DFT results

| Formula | Symmetry | Method | Modulus of elasticity in shear [GPa] | Elastic modulus [GPa] |
|---|---|---|---|---|
| Pt7Ga | Fm-3m | r2SCAN | 58 | 163 |